{"compound": "MoYO₄", "space_group": "C2/c", "method": "HSE06", "ΔEf [eV/atom]": -2.76}
{"compound": "Au₆PdAg", "space_group": "I4/mmm", "method": "LDA", "remark": "doubtful: it includes the strain energy of another functional's geometry", "ΔEf [eV/atom]": -0.03}
{"compound": "In4C3", "space_group": "R-3m", "method": "PBEsol", "ΔEf [eV/atom]": 0.98}
{"compound": "W3Ge2Si4", "space_group": "C222", "method": "r²SCAN", "ΔEf [eV/atom]": -0.06}
{"compound": "SnScZn₂", "space_group": "P4/mmm", "method": "PBEsol", "ΔEf [eV/atom]": -0.42}
{"compound": "W₂SiP", "space_group": "P4mm", "method": "PBEsol", "ΔEf [eV/atom]": -0.38}
{"compound": "AlMoTaTi", "space_group": "F4̄3m", "method": "AM05", "remark": "doubtful: it includes the strain energy of another functional's geometry", "ΔEf [eV/atom]": -0.22}
{"compound": "Zr₂LaSrO₆", "space_group": "I4̄2m", "method": "r2SCAN+rVV10", "ΔEf [eV/atom]": -3.57}